{"compound": "interstitial H near the interface of Al2O3 on Ge(001)", "system": "1.8 Å into the amorphous Al2O3 from interface 1, the upper (001) face of Ge against Al2O3, bonded to 1 O at charge +1, bonded to 1 O at charge -1", "method": "r2SCAN", "remark": "one site in one model; shallow levels aren't counted", "charge state of lowest formation energy over the whole Ge band gap [e]": 1}
{"compound": "cubic Sc2O3", "space_group": "Ia-3", "system": "substitutional Pt impurity at the Sc site (Pt_Sc), 24d site, coordinated by 6 O at 2.12 Å on average, elemental reservoirs", "method": "HSE06", "remark": "a hybrid suits this metal reservoir poorly; not checked against measurements", "defect formation energy with EF halfway between the VBM and CBM [eV]": 9.48, "ground-state defect charge for EF − EV = Eg/2 [e]": 0.00, "defect formation energy ΔHD,q (q = +3, EF = EV) [eV]": 5.95, "defect formation energy ΔHD,q (q = +2, EF = EV) [eV]": 5.95, "defect formation energy ΔHD,q (q = +1, EF = EV) [eV]": 6.76, "defect formation energy ΔHD,q (q = 0, EF = EV) [eV]": 9.48}
{"compound": "amorphous InGaZnO4", "system": "In atom (with a share of the trapped electrons; neighbours O at 2.09, 2.15, 2.19 and 2.45 Å; nearest metal Zn at 2.65 Å; 1.82 Å from the defect) at an O vacancy holding one H (charge -1; as H on metal; the missing O was bonded to 2 In, 1 Ga and 1 Zn; nearest metals In at 1.8 Å, Zn at 1.9 Å, Ga at 2.3 Å, In at 2.6 Å and Zn at 3.0 Å)", "method": "HSE06 ΔSCF on r2SCAN geometries", "remark": "not checked against measurements; a learned potential made the glass; it may ionize in a larger cell; metals trap two of the electrons, and in HSE06 such forms are almost never as stable as charge +1; without the cell's charged background, about 0.2 eV higher per unit of positive charge", "In 3d core-level binding energy shift relative to the In average in the defect-free film [eV]": -1.30}
{"compound": "β-Si3N4(0001) surface with 6.0 NH2/nm² and 6.0 NH/nm²", "system": "reaction N-H* + Si(OMe)4 → N-Si(OMe)3* + MeOH (first ligand exchange), cell area 1.50 nm²", "method": "HSE06-D3(BJ)//r2SCAN+rVV10 with a ωB97M-V cluster correction", "remark": "not checked against measurements", "adsorption energy prior to reaction (negative values indicate binding) [eV]": -0.71, "ΔE_rxn (separated reactants → separated products) [eV]": -0.16, "E(adsorbed products before desorption) − E(separated reactants) [eV]": -0.34, "ΔE for desorption of the volatile product [eV]": 0.18}
{"compound": "a-InGaZnO (In:Ga:Zn = 1:2:1)", "system": "O atom (bonded to 1 In and 2 Ga; 3.01 Å from the defect) at an O vacancy holding one H (charge +1; as H on metal; the missing O was bonded to 1 In, 1 Ga and 1 Zn; nearest metals Zn at 2.0 Å, Ga at 2.0 Å, In at 2.9 Å, Ga at 3.1 Å and Ga at 3.2 Å)", "method": "HSE06 on r2SCAN geometries", "remark": "such values missed their lab check; a learned potential made the glass", "NQCC C_Q for ¹⁷O [MHz]": 6.27}
{"compound": "NH2 on H-covered GaN(0001) where H occupies 3/4 of the top-layer Ga atoms", "system": "molecular adsorption, coverage 0.95 nm⁻²", "method": "r2SCAN+rVV10", "remark": "not checked against measurements; the slab has an unscreened polarization field; at best metastable, as a reacted form is lower in r2SCAN+rVV10", "adsorption energy (negative if bound) [eV]": -1.78}
{"compound": "Sc(CH3C(O)CHC(CH2)O)(acac) adsorbed on Sc/Si-terminated ScSi(010) (axes c < a < b)", "system": "acac: acetylacetonate", "method": "rev-vdW-DF2", "length of the longest C-O bond within the adsorbed species [Å]": 1.36, "length of the longest Sc-C bond within the adsorbed species [Å]": 2.39}
{"compound": "single ruthenium adatom at the B-type step edge, with its triangular microfacet, on hafnium (0001)", "method": "transition-state theory on RPBE with PBEsol's prefactor", "remark": "the same calculation in r2SCAN+rVV10 missed its lab check on barriers; the adatom is metastable, as it's lower once it enters or rearranges the surface", "per-path rate constant for adatom hopping on the terrace at 25 °C [s⁻¹]": 5.5e+08, "per-path rate constant for adatom hopping on the terrace at 100 °C [s⁻¹]": 3.1e+09, "per-path rate constant for adatom hopping on the terrace at 250 °C [s⁻¹]": 2.3e+10, "per-path rate constant for adatom hopping on the terrace at 400 °C [s⁻¹]": 6.9e+10}
{"compound": "amorphous Al2O3 on amorphous In3GaZn2O8", "system": "O atom (bonded to 1 Al at 1.86 Å and 2 In at 2.02 to 2.15 Å; 4.6 Å from the defect's centre; 0.6 Å into the amorphous In3GaZn2O8 from the interface) at an O vacancy (charge 0; 1.2 Å into the amorphous Al2O3 from the interface) in a stack", "method": "HSE06", "remark": "one small model of the interface", "q_IAO(O) in the ground state [e]": -0.87}
{"compound": "wet-etch step in which HF and H3O⁺ in water jointly break the Si-N bond of the SiCN cluster model SiF3-NHCH3", "system": "extra explicit H2O: 3, etchant: 1 mol/L, preassociated, mechanism: associative", "method": "ωB97M-V/SMD//B3LYP-D4", "remark": "this method missed its lab check", "G_rel of the reactant complex (RC) at 25 °C, with the infinitely separated reactants set to zero [kJ/mol]": 32.1, "ΔG for forming the first intermediate, an adduct, from the separate reactants at 25 °C [kJ/mol]": -33.1, "Gibbs free energy change from the separated reactants to the second intermediate, an adduct, at 25 °C [kJ/mol]": -77.4, "Gibbs energy of the third activated complex (breaking of the Si-N bond and transfer of H) minus that of the separated reactants at 25 °C [kJ/mol]": -4.7, "G_rel of the product complex (25 °C, reference: infinitely separated reactants) [kJ/mol]": -114.0}
{"compound": "amorphous Ga-Zn oxide (Ga:Zn = 5:1)", "system": "Ga atom (bonded to 5 O; 3.96 Å from the defect) at interstitial H (charge +1; as a hydroxyl; nearest metals Ga at 2.4 Å, Ga at 2.5 Å, Ga at 2.7 Å, Ga at 3.1 Å and Ga at 3.4 Å)", "method": "r2SCAN", "remark": "such values missed their lab check; a learned potential made the glass; includes a lasting rearrangement of the glass", "⁷¹Ga quadrupole coupling constant (C_Q) [MHz]": 18.0, "asymmetry ηQ of the quadrupole coupling tensor": 0.56}
{"compound": "SiHCl3* → SiCl3* + H* on the Si-terminated NiSi2(111) surface with 1.7 PF3/nm² preadsorbed", "system": "supercell area of 1.15 nm²", "method": "rev-vdW-DF2", "remark": "this method missed its lab check on clean surfaces' barriers", "activation barrier relative to the adsorbed reactant [eV]": 0.40, "TS energy vs. gas-phase reactant [eV]": -0.04, "coverage-induced shift of the transition-state energy from its clean-surface value, both relative to the gas phase [eV]": -0.16}
{"compound": "AlH(CH3)2 on Al-terminated NiAl(100)", "method": "rev-vdW-DF2", "remark": "this method missed its lab check; some starts fell apart, so it may be short-lived", "adsorption energy E_ads (negative = bound) [eV]": -2.17, "formation energy with Al(s), CH4(g) and H2(g) as reference states [eV]": -0.38}
{"compound": "the reaction N2H4* → 2 NH2* on Ir(111) precovered with 2.9 PF3 per nm²", "system": "1.03 nm² cell", "method": "r2SCAN+rVV10//rev-vdW-DF2", "remark": "the same calculation in rev-vdW-DF2 missed its lab check on clean surfaces' barriers; the barrier may be too low, as DFT didn't follow the whole path", "activation barrier relative to the adsorbed reactant [eV]": 0.38, "Ea of the reverse step, with the products adsorbed apart as the reference [eV]": 1.50, "coverage-induced shift of the transition-state energy from its clean-surface value, both relative to the gas phase [eV]": 0.06}
{"compound": "4H-SiC", "system": "substitutional Mg impurity at the Si site next to a substitutional B impurity at the Si site (Mg_Si–B_Si), kk configuration on Si sites, total magnetic moment 2 μ_B for q = +1 and 3 μ_B for q = 0", "method": "DD-r2SCAN", "remark": "the spin is unsure; a lower electronic state was found; from an extrapolated curve; such barriers missed their lab check, and real ones can be far lower", "classical barrier for electron capture at charge state +1 (configuration-coordinate diagram) [eV]": 2.01}
{"compound": "monoclinic Ga2O3", "system": "O vacancy next to a substitutional S impurity at the O site (V_O–S_O), charge +1, spin 1/2, on the O site with 3 Ga at a mean 1.91 Å and the O site with 3 Ga at a mean 1.91 Å, about C1 symmetry, nucleus: O with 3 Ga at 1.84 to 1.95 Å, 1.85 Å from the atom with the most spin", "method": "HSE06", "remark": "this charge is never the stable one", "isotropic ¹⁷O hyperfine constant A_iso [MHz]": -31.0, "electron–nuclear dipolar coupling constant T for ¹⁷O (A∥ = A_iso + 2T) [MHz]": -6.92, "¹⁷O quadrupole coupling constant [MHz]": 6.65, "asymmetry of the EFG tensor": 0.12, "spin-up minus spin-down electron count in the atom's Voronoi cell [electrons]": 0.042, "atomic s spin population ρs (PAW sphere) [electrons]": 0.004}
{"compound": "GaAlSb2", "space_group": "P-4m2", "system": "interstitial Cl, an ordered alloy, in the growth that favours it most, with chemical potentials relative to the elements of -2.31 eV for Cl", "method": "r2SCAN+rVV10 with HSE06 band edges", "remark": "a lower state may be missing; not checked against measurements", "defect formation energy ΔHD,q (q = +1, EF = EV) [eV]": 2.32, "defect formation energy ΔHD,q (q = 0, EF = EV) [eV]": 3.06, "defect formation energy ΔHD,q (q = -1, EF = EV) [eV]": 3.23, "defect formation energy with EF halfway between the VBM and CBM [eV]": 2.69}
{"compound": "gaseous AgCl", "system": "name: silver monochloride", "method": "binary-encounter-Bethe (BEB) theory on G0W0 levels//ωB97X-D3(BJ)", "remark": "not checked against measurements", "maximum total EI cross section [Å²]": 9.63, "electron impact energy at maximum σ_ion [eV]": 74}
{"compound": "Ru(acac)2(CO)2* → Ru(acac)(CO)2* + acac* step on Ru(10-15) with 10.6 B per 100 Å² preadsorbed", "system": "1.69 nm² cell, acac: acetylacetonate", "method": "rev-vdW-DF2", "remark": "this method missed its lab check on clean surfaces' barriers; the surface itself rearranges; the barrier may be too high, as the path starts above the reactants' lowest state; the search may have missed a lower arrangement of the layer; DFT didn't follow the whole path", "activation barrier relative to the adsorbed reactant [eV]": 0.62}
{"compound": "cubic In2O3", "system": "substitutional N impurity at the O site next to a substitutional Mg impurity at the In site (N_O–Mg_In), charge +1, spin 1/2, on the In site with 6 O at a mean 2.19 Å, about C1 symmetry, nucleus: O with 4 In at 2.14 to 2.24 Å, 2.72 Å from the atom with the most spin", "method": "HSE06", "smallest-magnitude principal value of the ¹⁷O hyperfine tensor [MHz]": -9.12, "¹⁷O principal hyperfine coupling constant (middle by magnitude) [MHz]": -9.67, "largest-magnitude principal value of the ¹⁷O hyperfine tensor [MHz]": -28.1, "core contribution to the ¹⁷O Fermi contact term [MHz]": 4.77}
{"compound": "CF2 on wurtzite ZnO(0001) fluorinated with 5.6 nm⁻² bridging F", "system": "molecular adsorption, coverage 0.92 nm⁻²", "method": "rev-vdW-DF2//r2SCAN+rVV10", "remark": "not checked against measurements; the slab has an unscreened polarization field; a bond of the surface opens", "adsorption energy (negative if bound) [eV]": -1.82}
{"compound": "bare AlAs (001) slab with a c(4×4)β surface reconstruction", "system": "reaction Ga(C2H5)3(g) → Ga(C2H5)2* + C2H5* (dissociative adsorption) at the two atoms of one dimer (bare As and bare As), site: central dimer of a block, cell area: 1.28 nm²", "method": "r2SCAN+rVV10", "zero-point energy correction to the activation energy from the adsorbed state [eV]": -0.02, "zero-point vibrational contribution to the energy of the activated complex, relative to the separated reactants [eV]": -0.02, "ZPE contribution to the adsorption energy of the precursor state before reaction [eV]": 0.00}
{"compound": "a-InGaZnO (In:Ga:Zn = 1:3:6)", "system": "Zn atom (bonded to 4 O; 2.94 Å from the defect) at interstitial H (charge +1; as a hydroxyl; nearest metals Zn at 2.4 Å, Zn at 2.4 Å, Zn at 2.5 Å, In at 2.8 Å and Ga at 2.8 Å)", "method": "r2SCAN", "remark": "not checked against measurements; a learned potential made the glass; includes a lasting rearrangement of the glass; without the cell's charged background, about 0.2 eV higher per unit of positive charge; with the core hole its sign may differ", "Zn 1s binding energy shift in the initial-state approximation, relative to the Zn mean in the pristine film [eV]": -0.04, "Zn 1s binding energy shift in the initial-state approximation, relative to the same atom without the defect [eV]": -0.04}
{"compound": "Ni(111) with 1.2×10¹⁴ cm⁻² Cl adsorbed on the terrace", "system": "etch step *Ni + *Cl → NiCl(g) (the Ni is an adatom, and takes Cl from the terrace), 0.83 nm² supercell", "method": "transition-state theory on RPBE//r2SCAN+rVV10", "remark": "not checked against measurements; a higher saddle may lie on the way; the products lie above the transition state", "lg(k/s⁻¹) for passage over the barrier at 25 °C": 9.0, "lg(k/s⁻¹) for passage over the barrier at 250 °C": 10.6, "lg(k/s⁻¹) for passage over the barrier at 600 °C": 11.4}